Calculated properties

1. BeLi3F5 (Pmn21): DFT-r2SCAN net magnetic moment μ 0.00 μB per atom
2. LiAlS2 (Pna21): DFT-PBE net magnetic moment μ 0.00 μB per atom